{"formula": "Tl4UO5", "sg": "I4/m", "case": "N on O's site", "xc": "r2SCAN, against HSE06's band edges", "donor energy level below the bottom of the conduction band [eV]": 1.92, "E_A − E_V of the dopant [eV]": 0.56, "deepest defect transition level, from the nearer of the VBM and CBM [eV]": 0.56}